With GGA-PBEsol, we obtain for Ga1 N1 W3 in No. 221 (-3.6% uniaxial strain along [001]) an atomic volume of 13.3 Å³ per atom. Calculations on Ge7 Ni7 Pt1 Si1 in No. 8 (+1.6% biaxial strain in the (001) plane) with SevenNet-0 (machine-learned potential) yield a strain energy per atom of 1.931 meV atom⁻¹ and a mean biaxial stress (tension positive) of 1.432 GPa. Calculations on Cu3Au-type La3In with r2SCAN+D3(BJ) yield an electronic DOS in a window of about ±0.2 eV centered on the Fermi energy of 1.371 states/eV per atom and a mean magnitude of the group velocity on the Fermi surface of 2.985 10⁵ m/s. With GGA-PBE, we obtain for As2 S2 Sn1 Ti1 in No. 44 an electronic DOS in a window of about ±0.2 eV centered on the Fermi energy of 0.544 states/eV per atom. With GGA-PBE, we obtain for Br2 Cd3 Cl2 F2 in No. 69 (-1% uniaxial strain along [001]) (remark: doubtful) a hole effective mass (harmonic mean over directions) of 1.060 m0. With r²SCAN, we obtain for Nb1 Se8 W2 Zr1 in No. 156 (remark: doubtful: it includes the strain energy of another functional's geometry) a formation energy per atom of -0.83 eV/atom. Calculations on Fe1 Mn2 Ni1 in No. 10 (-0.8% biaxial strain in the (001) plane) with GGA-PBE (remark: doubtful) yield an a-axis lattice constant of 4.333 Å, a b of 2.505 Å, a c lattice constant of 4.383 Å, a density ρ of 8.330 g cm⁻³, an average nearest-neighbour interatomic distance of 2.502 Å and a shortest center-to-vertex distance in the Ni coordination polyhedron of 2.502 Å. Calculations on Mg2OsH6 in Fm-3m (-1% biaxial strain in the (111) plane) with PW91 yield a strain energy per atom of 1.190 meV atom⁻¹ and a mean biaxial stress (tension positive) of -1.781 GPa. With revPBE, we obtain for Co3 Ni1 V8 in No. 221 a calculated band-gap energy of 0.00 eV. With GGA-PBE, we obtain for CsCl-type rubidium bromide (+2.25% uniaxial strain along [110]) a strain energy per atom of 0.755 meV atom⁻¹ and a longitudinal stress in uniaxial tension (+) or compression (−) of 0.285 GPa. With AM05, we obtain for Na in Im-3m an electronic DOS in a window of about ±0.2 eV centered on the Fermi energy of 0.455 states/eV per atom and a mean magnitude of the group velocity on the Fermi surface of 10.70 10⁵ m/s. Calculations on I1 In2 P1 in No. 187 with rev-vdW-DF2 yield a hole effective mass (harmonic mean over directions) of 4.787 m0. With GGA-PBE, we obtain for O6 Pb1 Sr1 Ti2 in No. 225 a lowest Γ-point phonon frequency excluding acoustic modes (imaginary reported as negative) of -153.4 cm^-1, an average high-frequency dielectric constant of 7.445, a static refractive index n(0) averaged over directions of 2.729 and a ne − no of 0.000. Experiment gives Pb0.5Sr0.5TiO3 (alloy) a refractive index of 2.27 (film, at 532 nm). With GGA-PBE, we obtain for Ce2 Co1 O6 Zr1 in No. 225 a density ρ of 6.945 g cm⁻³, an average nearest-neighbour interatomic distance of 2.116 Å, an a-axis lattice constant of 7.955 Å and a ⟨dNN⟩ (Ce site, 12-fold coordination) of 2.813 Å. With PET-OMat-S (machine-learned potential), we obtain for Cd4 S3 Sn1 Te2 in No. 107 a lowest Γ-point phonon frequency excluding acoustic modes (imaginary reported as negative) of -97.97 cm^-1. Calculations on NiAs in P63/mmc (started as wurtzite) with GGA-PBE (remark: doubtful) yield an electronic DOS in a window of about ±0.2 eV centered on the Fermi energy of 0.768 states/eV per atom and a mean magnitude of the group velocity on the Fermi surface of 5.086 10⁵ m/s.